Simulation summary

When a bismuth-for-tellurium substitution (Bi_Te) (site 3 of 3) in Mg₄Zn₄S₅Te₃ in P3m1, no. 156 (1 of 9 replaced) is calculated with r²SCAN, the substitutional energy is 2.42 eV.

We ran HSE on a (001)-oriented surface of TaTi₄C₅ in I4/m, no. 87 (d_slab = 8.7 Å) (remark: doubtful: it includes the strain energy of another functional's geometry) and found that its specific surface energy is 1.82 J m⁻².

When the (010) surface of Al5As3Sb2 in Cm (4.2 Å film) is calculated with HSEsol, the electron affinity is 3.55 eV.

We ran DFT-LDA on In substituting for Y in AlB2-type YB2 in P6/mmm (1 in 8) and found that its near-Fermi-level density of states (DOS, window half-width ≈ 0.4 eV) is 0.312 states/eV per atom.